Computed values

## YCu2Sn2 (P4/nmm), (100) surface, ending in YCu2Sn2 over YCu2Sn2
r2SCAN results
surface energy σ: 1.0 J m-2

## Ba3O7Sn2(112) surface (I4/mmm, tetragonal), terminated by a half-occupied layer of BaO, with Sn beneath
r2SCAN results
surface energy σ: 1.5 J m-2